## SrB4Se7 [No. 31], (1 1 0) face
r²SCAN results
surface energy per unit area: 0.40 J m-2

## LaMg6Ag4 [No. 187], (20-21) face
r²SCAN results
surface energy per unit area: 0.87 J m-2

## Mn3TeO6 [No. 148], (01-12) face
r²SCAN results
surface energy per unit area: 0.82 J m-2

## Mg2Mn3O8 [No. 186], (0001) face
r²SCAN results
remark: may be polar
surface energy per unit area: 1.09 J m-2

## Hg4CdSe5 [I-4m2], (116) surface
r²SCAN results
surface energy per unit area: 0.24 J m-2

## La3Cu4Si4 [No. 71], (0 1 3) face
r²SCAN results
surface energy per unit area: 1.34 J m-2

## Ca3Pd2Al9 [No. 71], (0 1 0) face
r2SCAN+rVV10 results
surface energy per unit area: 1.19 J m-2

## Pt5S4 [P21/c], (30-4) surface
r2SCAN+rVV10 results
remark: perhaps lowered by a distortion
surface energy per unit area: 1.17 J m-2

## LaVGe3 [No. 194], (11-20) face
GGA-PBEsol results
surface energy per unit area: 1.32 J m-2

## Ti2SnO6 [No. 162], (2-1-12) face
r2SCAN+U+rVV10 results
surface energy per unit area: 1.42 J m-2

## Zn5Al7 [No. 25], (1 3 0) face
r²SCAN results
surface energy per unit area: 0.78 J m-2

## Ba2YbTaO6 [No. 225], (1 0 0) face
r2SCAN+rVV10 results
surface energy per unit area: 1.35 J m-2

## ZrPdSn [F-43m], (331) surface
r²SCAN results
remark: may be polar
surface energy per unit area: 1.89 J m-2

## Cu2MgSiTe4 [No. 121], (0 0 1) face
r²SCAN results
surface energy per unit area: 0.32 J m-2

## Hf3S [No. 63], (0 1 0) face
r²SCAN results
surface energy per unit area: 1.42 J m-2

## Nb5Mo5Si6 [No. 8], (1 1 -3) face
r²SCAN results
surface energy per unit area: 2.53 J m-2

## KNa3Al4S6 [C2/m], (021) surface
r2SCAN+rVV10 results
surface energy per unit area: 0.62 J m-2

## Ba2ZnSe3 [No. 62], (1 1 1) face
r2SCAN+rVV10 results
surface energy per unit area: 0.64 J m-2

## ErAgSn [No. 186], (20-23) face
r2SCAN+rVV10 results
surface energy per unit area: 1.47 J m-2

## Sc2PTe [No. 166], (10-17) face
r²SCAN results
surface energy per unit area: 0.77 J m-2

## ThNi2Al3 [P6/mmm], (11-20) surface, no spin
r²SCAN results
surface energy per unit area: 1.78 J m-2

## YPtBi [F-43m], (110) surface
r2SCAN+rVV10 results
surface energy per unit area: 1.31 J m-2

## NaCa8SmTi10Si10O50 [No. 1], (0 0 1) face
r²SCAN results
surface energy per unit area: 1.25 J m-2

## Ba2CaPd3O6 [No. 69], (0 1 0) face
r²SCAN results
surface energy per unit area: 0.95 J m-2

## La5Pb3 [No. 193], (10-10) face
r²SCAN results
surface energy per unit area: 0.79 J m-2

## Zn2GeSiN4 [No. 4], (1 0 -1) face
r²SCAN results
surface energy per unit area: 1.95 J m-2

## AgCd2GaS4 [I-42m], (102) surface
r2SCAN+rVV10 results
surface energy per unit area: 0.61 J m-2

## Ti12Sn3SiO32 [No. 5], (1 1 -1) face
r²SCAN results
surface energy per unit area: 1.25 J m-2

## Zr5Al3 [No. 140], (3 2 1) face
r²SCAN results
surface energy per unit area: 1.83 J m-2

## Mg3BN3 [No. 123], (1 1 0) face
r²SCAN results
surface energy per unit area: 0.82 J m-2

## Au3Pb2 [No. 43], (0 1 1) face
r2SCAN+rVV10 results
surface energy per unit area: 0.83 J m-2

## TaZn2Al [No. 123], (0 0 1) face
r²SCAN results
surface energy per unit area: 2.05 J m-2